- orthorhombic Ti$_{12}$CO$_{3}$N$_{2}$ in Cmm2: r2SCAN meta-GGA average distance from O to its 6 nearest neighbors 2.086 Å
- triclinic InAl$_{3}$AsSb$_{3}$ in P1, sulfur at the arsenic position (S$_{As}$), 1 in 4: MS-PBEl calculated max. energy gap near E$_{F}$ 0.457 eV, calculated energy of the lowest unoccupied state relative to the highest occupied state 0.000 eV
- monoclinic CaWO$_{4}$ in C2/c, neutral tungsten monovacancy (V$_{W}$), 24-atom cell: r2SCAN meta-GGA average outward relaxation of the first-neighbor shell around the defect 0.581 Å, maximum host-atom displacement 1.069 Å
- orthorhombic AuBi in Fddd, (010) surface, 9.1 Å film: HSE06 hybrid DFT (remark: doubtful: it includes the strain energy of another functional's geometry) surface energy σ 0.50 J/m²
- HgZn2Se3 in Cc, Cd substituting for Hg, 1 in 6: DFT (PBEsol) substitution energy E$_{sub}$ -0.74 eV
- monoclinic PdPt$_{9}$Al$_{6}$ in Cm, close pair: r2SCAN+SOC (remark: doubtful: it includes the strain energy of another functional's geometry) E(pair) − E(isolated defects) 0.010 eV
- monoclinic In$_{3}$NAsSb in Cm, (010) surface, 4.1 Å film: DFT (PBEsol) calculated electronic band gap 1.52 eV
- FrRbSb3 in Fmmm, neutral Rb vacancy, 30-atom cell: r2SCAN meta-GGA average outward relaxation of the first-neighbor shell around the defect 0.036 Å, maximum host-atom displacement 0.118 Å
- cubic PuO$_{2}$ in Fm$\bar{3}$m: WC (remark: doubtful) density of electronic states g(E) within roughly 0.4 eV on either side of the Fermi level 1.092 states/eV per atom, spin polarization around the Fermi energy 100 %
- CaAg2GaS4 in I-42m, O substituting for S, 1 in 16: r2SCAN meta-GGA density of electronic states g(E) within roughly 0.4 eV on either side of the Fermi level 0.226 states/eV per atom
- monoclinic Co$_{3}$Si$_{2}$Ge$_{2}$ in Cm: DFT-LDA (remark: doubtful: it includes the strain energy of another functional's geometry) formation enthalpy -0.36 eV per atom
- rhombohedral InSe in R$\bar{3}$m: MACE-MPA-0+D3(BJ) (machine-learned potential) cell volume per atom 30.3 Å³/atom
- SrCuCrAs2 in I-4m2, (100) surface, 4.0 Å film: r2SCAN+rVV10 magnetic moment 0.60 Bohr magnetons per atom
- Sn4GeTe5 in I4: HSE12 calculated electronic band gap 0.78 eV
- tetragonal Hf$_{3}$Fe$_{2}$Ni in P4/mmm, neutral nickel-on-iron antisite defect (Ni$_{Fe}$), 24-atom cell: r2SCAN-L density of electronic states g(E) within roughly 0.4 eV on either side of the Fermi level 0.780 states/eV per atom
- In4GaP5 in I-4, (100) surface, 13.7 Å film: HSE03 CBM depth below vacuum 3.25 eV
- tetragonal Y$_{2}$CrAgC in P4/mmm, neutral yttrium monovacancy (V$_{Y}$), 30-atom cell: r2SCAN meta-GGA density of electronic states g(E) within roughly 0.4 eV on either side of the Fermi level 0.497 states/eV per atom, spin polarization around the Fermi energy -9.99 %, total magnetic moment per cell 16.3 μB, largest local magnetic moment (spin contribution) 2.547 μB
- MgB4 in Pnma, Br substituting for B (5-fold site), 1 in 32: r2SCANh calculated max. energy gap near E$_{F}$ 1.127 eV, calculated energy of the lowest unoccupied state relative to the highest occupied state 1.127 eV
- trigonal Ti$_{6}$Bi$_{2}$As in P31m, neutral bismuth monovacancy (V$_{Bi}$), 27-atom cell, from the pure elements: WC (remark: doubtful: it includes the strain energy of another functional's geometry) E$_{f}$ 3.10 eV
- BaMnGa2Ge in P2/m, Pb substituting for Ge, 1 in 6: r2SCAN meta-GGA (remark: doubtful) unit-cell edge length a 4.849 Å, length of lattice vector b 4.825 Å, unit cell dimension c 4.827 Å, mean dopant–neighbour distance over the 2 closest atoms 2.729 Å, ΔV$_{atom}$/V$_{atom}$ 8.521 %
- orthorhombic SrCaZnP$_{2}$ in Cmc2$_{1}$, (100) surface, 8.2 Å film: HSE06 hybrid DFT CBM depth below vacuum 2.59 eV
- trigonal Pt$_{2}$Al$_{3}$ in P$\bar{3}$m1, iridium at the aluminum position (Ir$_{Al}$) (11-fold site), 1 in 27: MACE-MPA-0 (machine-learned potential) substitution energy E$_{sub}$ 1.92 eV
- trigonal TaNb$_{2}$WCo$_{8}$ in P3m1, neutral cobalt monovacancy (V$_{Co}$) (site 2 of 4), 36-atom cell, from the pure elements: DFT (PBEsol) (remark: doubtful: the cells may be in different spin or electronic states, so their differences needn't come from the stated change) E$_{f}$ 2.34 eV
- monoclinic BeV$_{2}$O$_{6}$ in C2, nitrogen at the oxygen position (N$_{O}$) (site 3 of 3), 2.78% N: DSH calculated max. energy gap near E$_{F}$ 3.871 eV, calculated energy of the lowest unoccupied state relative to the highest occupied state 3.871 eV, total magnetic moment per cell 1 μB, largest local magnetic moment (spin contribution) 0.750 μB